Computed values

Task: estimate the rev-vdW-DF2 result for a substitutional Co impurity at a lattice site 4.4 Å beneath the (10-11) surface of Ru (remark: a lower magnetic state may have been missed).
Answer: h_Co above the clean-surface top atomic plane -4.39 Å, off-site relaxation distance of cobalt 0.02 Å, d_min(Co–Ru) 2.61 Å, net Bader charge of Co 0.07 e, change in the total magnetic moment of the slab 0.0 μB and max. host atom displacement 0.05 Å